Computed values

Crystal; Case; Functional; Remark; Molecular adsorption energy (negative if bound) [eV]
amorphous SiO2 with 4.1 OH/nm²; "triethylaluminium adsorbed on a full inhibitor layer of (dimethylamino)trimethylsilane (bound by SiMe3(NMe2) + H* → SiC3H9* + C2H7N; 2.8 per nm²), less one molecule per cell,, 1.45 nm² periodic slab model"; r²SCAN+rVV10; "not checked against measurements; one patch of a glass that a learned potential made; the slab has a lower form"; -1.08
clean (0001) surface of ruthenium; "TiCl4 adsorbed on a full inhibitor layer of acetic acid (bound by AcOH → C2H3O2* + ½ H2; 7.6 per nm²), 1.57 nm² periodic slab model"; r²SCAN+rVV10; "not checked against measurements; the adsorbed precursor is ionized, so this holds only at about one per cell"; -0.71
amorphous Si3N4 surface with 4.3 NH2 nm⁻² and 4.3 NH nm⁻²; SiH4 adsorbed, 1.16 nm² periodic slab model; ωB97M-V//r²SCAN+rVV10; "not checked against measurements; one patch of a glass that a learned potential made; the slab has a lower form"; -0.42